First-principles data

* clean Si(100)-p(2×2) with buckled dimers, I atom (bonded to Ti) of intact adsorbed TiI4, coverage 0.85 per nm²: r2SCAN on r2SCAN+rVV10 geometries (remark: at best metastable, as a reacted form is lower) ground-state Bader charge of I -0.53 e
* alpha-Al<sub>2</sub>O<sub>3</sub>, C<sub>O</sub>–F<sub>O</sub> complex, charge +1, spin 1, about C1 symmetry, nucleus: O with 4 Al at 1.84 to 2.01 Å, 2.73 Å from the atom with the most spin: PBEsol on HSE06 geometries (remark: the ground state is unsure) isotropic hyperfine parameter a for ¹⁷O -11.8 MHz, axial component of the ¹⁷O hyperfine tensor, (A∥ − A<sub>iso</sub>)/2 -3.94 MHz, ¹⁷O quadrupolar coupling constant C<sub>Q</sub> 2.23 MHz, Voronoi spin population of the atom 0.051 electrons
* adsorbed Ge monomer on ML 1T-HfS<sub>2</sub>: r2SCAN+rVV10 (remark: may depend on the cell and k-mesh) adatom–S bond length (shortest) at the most stable site 2.44 Å, Δz from the clean surface's topmost atom, at the most stable binding site 1.32 Å, q<sub>Bader</sub> at the most stable adsorption site 0.92 e, adatom local spin magnetic moment, magnitude, by Hirshfeld analysis at the energetically most favorable site 0.03 μB
* Mn substituting for Co at the Σ9 (221)[1-10] symmetric tilt grain boundary in fluorite CoSi2, 0.79 solute atoms per nm²: RPBE (remark: not checked against measurements; a lower, rearranged form isn't counted) segregation energy from the same sort of site in bulk CoSi<sub>2</sub> (negative if bound) at the most stable site -0.55 eV